Computed values

rhombohedral Ge2SiN4 in R3m, #160, neutral silicon-site vacancy (6-fold site), simulation box of 28 atoms | DFT-PBE | total magnetic moment per cell 3.996 μB | maximum site-projected spin moment 0.223 μB
grattarolaite (Fe3PO7), chlorine substitutional on oxygen (1-fold site), 1 out of 21 | DFT-PBEsol (remark: not the ground state) | total magnetic moment per cell 44 μB | maximum site-projected spin moment 4.009 μB
rhombohedral ScAlO3 (scandium orthoaluminate) in R32, #155, fluorine substitutional on oxygen (next to 2 Al), 16.7% F-doped | DFT-PBE | total magnetic moment per cell 1 μB | maximum site-projected spin moment 0.394 μB
melilite-type ZnBa2Ge2O7, gallium substitutional on germanium, 1 out of 4 | DFT-PBEsol | total magnetic moment per cell 0.999 μB | maximum site-projected spin moment 0.156 μB
wurtzite cadmium monosulfide in P6_3mc, #186, gold substitutional on cadmium, 1 out of 18 | PBE+D3(BJ) (remark: doubtful) | total magnetic moment per cell 0.271 μB | maximum site-projected spin moment 0.071 μB
trigonal WTiCN in P3m1, #156, zirconium substitutional on titanium, 11.1% Zr-doped | DFT (LDA) (remark: doubtful) | total magnetic moment per cell 0.011 μB
trigonal ordered CdS0.5Te0.375Se0.125 in P3m1, #156, phosphorus substitutional on sulfur (site 2 of 2), 25% P-doped | mBJ (remark: doubtful) | total magnetic moment per cell 0.405 μB | maximum site-projected spin moment 0.067 μB
TiSiO4 in Pnc2, neutral Ti vacancy, 24-atom cell | revPBE | total magnetic moment per cell 4 μB | maximum site-projected spin moment 0.422 μB
tetragonal Ti2LaKO6 in P4/mmm, #123, barium substitutional on lanthanum, 1 out of 4 | HSEsol (remark: doubtful) | total magnetic moment per cell 0.000 μB | maximum site-projected spin moment 0.000 μB
inverse spinel dicadmium stannate in Imma, #74, phosphorus substitutional on oxygen (next to 3 Cd and 1 Sn), 1 out of 16 | DFT-PBEsol (remark: doubtful) | total magnetic moment per cell 0.222 μB | maximum site-projected spin moment 0.061 μB
zinc-blende gallium(III) antimonide, neutral antisite antimony on the gallium sublattice, simulation box of 32 atoms | DFT-r2SCAN (remark: doubtful: the moment doesn't fit the electron count, so bands are partly filled on this k-mesh) | total magnetic moment per cell 0.976 μB | maximum site-projected spin moment 0.064 μB
MgCd2ZnO4 in Pm, neutral Cd vacancy (site 2 of 2), 32-atom cell | DFT-PBEsol | total magnetic moment per cell 2 μB | maximum site-projected spin moment 0.260 μB
cubic ordered GaSb0.25As0.75 in P-43m, #215, neutral antisite gallium on the antimony sublattice, simulation box of 32 atoms | DFT-PBEsol (remark: doubtful: the moment doesn't fit the electron count, so bands are partly filled on this k-mesh) | total magnetic moment per cell 0.888 μB | maximum site-projected spin moment 0.088 μB
rhombohedral ordered ScIn0.5Al0.5O3 in R3, #146, hafnium substitutional on scandium (site 1 of 2), 1 out of 8 | DFT-PBEsol (remark: doubtful) | total magnetic moment per cell 0.478 μB | maximum site-projected spin moment 0.155 μB
β-trisilicon tetranitride in P6_3/m, #176, carbon substitutional on nitrogen (site 1 of 2), 1 out of 24 | DFT (LDA) | total magnetic moment per cell 1 μB | maximum site-projected spin moment 0.365 μB
monoclinic tungstia in P2_1/c, #14, neutral oxygen-site vacancy (site 1 of 6), simulation box of 32 atoms | DFT-PBEsol (remark: doubtful: the moment doesn't fit the electron count, so bands are partly filled on this k-mesh) | total magnetic moment per cell 0.526 μB | maximum site-projected spin moment 0.124 μB
rhombohedral ordered Sc0.5In0.25Ga0.25N in R-3m, #166, neutral scandium-site vacancy, simulation box of 32 atoms | DFT-r2SCAN (remark: doubtful) | total magnetic moment per cell 2.989 μB
monoclinic NbTaO5 in Pm, #6, molybdenum substitutional on niobium, 1 out of 4 | AM05 (remark: doubtful: the moment doesn't fit the electron count, so bands are partly filled on this k-mesh) | total magnetic moment per cell 0.770 μB | maximum site-projected spin moment 0.539 μB
trigonal Li3Cl2Br in P3m1, #156, selenium substitutional on bromine (site 1 of 2), 25% Se-doped | DFT-PBE (remark: doubtful: the moment doesn't fit the electron count, so bands are partly filled on this k-mesh) | total magnetic moment per cell 0.556 μB | maximum site-projected spin moment 0.233 μB
trigonal CrMoW2N4 in P-3m1, #164, nickel substitutional on chromium, 1 out of 4 | DFT-HSE06 | total magnetic moment per cell 10.08 μB | maximum site-projected spin moment 2.481 μB
trigonal In2LaN3 in P-3m1, #164, neutral nitrogen self-interstitial, simulation box of 24 atoms | DFT-PBEsol (remark: doubtful: the moment doesn't fit the electron count, so bands are partly filled on this k-mesh) | total magnetic moment per cell 0.875 μB | maximum site-projected spin moment 0.125 μB
glaserite-type K1.5Na0.5CrO4, neutral chromium-site vacancy, simulation box of 28 atoms | DFT-PBE | total magnetic moment per cell 6 μB | maximum site-projected spin moment 1.482 μB
Hf2SnSiO8 in I-4m2, V substituting for Hf (4-fold site), 1 in 4 | mBJ | total magnetic moment per cell 1 μB | maximum site-projected spin moment 1.080 μB
trigonal VMg2Br6 in P-31m, #162, manganese substitutional on magnesium, 1 out of 6 | BLYP | total magnetic moment per cell 14 μB | maximum site-projected spin moment 4.393 μB
orthorhombic GeSi5 in Cmc2_1, #36, neutral silicon-site vacancy (site 2 of 5), simulation box of 36 atoms | DFT-PBEsol (remark: doubtful: the moment doesn't fit the electron count, so bands are partly filled on this k-mesh) | total magnetic moment per cell 0.704 μB | maximum site-projected spin moment 0.150 μB
rhombohedral CaK2C2O6 in R-3m, #166, strontium substitutional on potassium, 25% Sr-doped | DFT-PBE | total magnetic moment per cell 1 μB | maximum site-projected spin moment 0.230 μB
YNbO4 in P21, neutral Y interstitial, 24-atom cell | DFT-r2SCAN | total magnetic moment per cell 1 μB | maximum site-projected spin moment 0.585 μB
tetragonal ordered W0.5Mo0.5O3 in P4cc, #103, tantalum substitutional on tungsten, 1 out of 4 | RPBE (remark: doubtful: the moment doesn't fit the electron count, so bands are partly filled on this k-mesh) | total magnetic moment per cell 0.525 μB | maximum site-projected spin moment 0.068 μB
rhombohedral ZnSiN2 (zinc silicon nitride) in R3m, #160, carbon substitutional on nitrogen (next to 1 Si), doped with 7.14% carbon, biaxially strained by -1.2% in the ordered crystal's own (0001) plane | PBE+D4 | total magnetic moment per cell 0.995 μB | maximum site-projected spin moment 0.381 μB
Li2NbBiO6 in R-3, P substituting for O, 16.7% P | DFT-PBEsol | total magnetic moment per cell 1 μB | maximum site-projected spin moment 0.273 μB
orthorhombic AlScCS in Pmm2, #25, neutral scandium-site vacancy, simulation box of 32 atoms | DFT-PBE | total magnetic moment per cell 1 μB | maximum site-projected spin moment 0.260 μB
orthorhombic TiO2 (titanium(IV) oxide) in C222_1, #20, neutral titanium-site vacancy, simulation box of 36 atoms | DFT-PBEsol | total magnetic moment per cell 2 μB | maximum site-projected spin moment 0.499 μB